rhombohedral MoW6 in R-3, #148, (11-20) surface, thickness t = 17.9 Å by PW91 (remark: doubtful: it includes the strain energy of another functional's geometry) => surface formation energy 3.67 J/m2
beta-NaFeO2-type MgSiN2, (100) surface, thickness t = 8.0 Å by PBE => surface formation energy 1.82 J/m2
PdSe2 in Pa-3, (111) surface, 11.0 Å film by r2SCAN => density of states within about 0.2 eV of the Fermi energy 0.676 states/eV per atom
orthorhombic ZrHf3CN in Amm2, #38, (010) surface, thickness t = 11.3 Å by r2SCAN (remark: doubtful: it includes the strain energy of another functional's geometry) => surface formation energy 2.27 J/m2
TiCrO4 in Pmn21, (100) surface, 7.3 Å film by r2SCAN => magnetic moment per atom 0.33 μB/atom
CsCl-type KCl, (110) surface, thickness t = 10.6 Å by PET-OMAD-S (machine-learned potential) => surface formation energy 0.21 J/m2 [experiment: KCl (Fm-3m): mean surface energy = 0.11 J/m² (298 K)]
monoclinic NiCo4Si10 in C2/m, #12, neutral native Si interstitial (Si_i), 45-atom host supercell, chemical potentials taken from the elemental phases by r2SCAN => E_f 2.82 eV
tetragonal InSb in P4/nmm, #129, ultrathin sheet, 2 ML by PBE+D3(BJ) => average nearest-neighbor distance 2.973 Å, thickness excluding van der Waals radii 8.568 Å, average interlayer spacing 4.933 Å
zinc-blende BP in F-43m, #216, (110) surface, thickness t = 20.8 Å by r2SCAN+D3(BJ) => electron affinity 5.07 eV
orthorhombic MoTa in Cmmm, #65 by PBE => cell volume per atom 16.9 Å^3/atom
orthorhombic Ga4P3As in Amm2, #38, neutral Ga antisite on the P site (GaP) (site 1 of 2), 32-atom host supercell, chemical potentials taken from the elemental phases by PBE => E_f 2.27 eV
CaAlBSnO6 in R3 by SevenNet-0 (machine-learned potential) (remark: doubtful: the cell is unstable against strain in DFT) => arithmetic mean of the Voigt and Reuss shear moduli 21.54 GPa, Young's modulus (Voigt–Reuss–Hill average) 60.10 GPa, Poisson's ratio (Hill) 0.395, polycrystalline longitudinal sound velocity 5.607 km s⁻¹, polycrystalline shear wave velocity 2.335 km s⁻¹, elastic Debye temperature θD 340.7 K
rhombohedral SnGe in R-3m, #166, P-for-Ge substitution (PGe), 12.5% P doping by PBE+D3(BJ) => density of states within about 0.4 eV of the Fermi energy 0.166 states/eV per atom
hexagonal BiCu in P63/mmc, #194, (11-20) surface, thickness t = 8.7 Å by PET-OMAD-S (machine-learned potential) => surface formation energy 0.69 J/m2
Td-WTe2, ultrathin sheet, 1L by LDA (remark: doubtful: it includes the strain energy of another functional's geometry) => formation enthalpy -0.06 eV atom⁻¹
BiSb3S3Te3, sheet by r2SCAN (remark: doubtful) => electron affinity 4.62 eV
Li8HfO6 in R-3 by PBEsol => cell volume per atom 8.7 Å^3/atom
orthorhombic GeSi2N4 in Imma, #74, neutral vacancy on the N sublattice (VN) (next to 1 Ge and 3 Si), 28-atom supercell by PBE (remark: doubtful) => calculated largest spacing between adjacent energy levels near the Fermi level 1.012 eV
NaTl-type LiZn in Fd-3m, (111) surface, 3.5 Å film by LDA (remark: doubtful: it includes the strain energy of another functional's geometry) => surface formation energy 0.70 J/m2
cubic ZnAl3 in Pm-3m, #221, Ni-for-Al substitution (NiAl), 1 out of 24 by PBE => substitutional energy -0.78 eV
ZrO2, slab model of the (100) surface, thickness ≈ 9 Å, Ti substituted for the outermost Zr by PBEsol => average nearest-neighbor distance 1.970 Å, thickness excluding van der Waals radii 7.123 Å, separation between a replacement atom and the closest atom in the rest of the thin film 1.855 Å
monoclinic MoWS4 in C2/m, #12, ultrathin sheet, 2 ML by r2SCAN+rVV10 => electron affinity 4.20 eV
Co2NiSi6 in P-3m1, (11-20) surface, 5.6 Å film by LDA => density of states within about 0.2 eV of the Fermi energy 0.520 states/eV per atom
trigonal ZnSiN2 in P3m1, #156, (11-20) surface, thickness t = 9.1 Å by HSEsol => electron affinity 3.59 eV